Computed values

We ran r2SCAN+rVV10 on a free-standing (-111) film of 6 cation layers cut from monoclinic (P21/c) Hf0.5Zr0.5O2 (Hf and Zr in alternate planes, bare, doped with 2 Sm for Hf and 1 O vacancy per 44 Å² cell, dopants in the outermost cation layer) (remark: this method missed its lab check) and found that its segregation energy from the film's middle (negative if favorable) is -1.265 eV per Sm.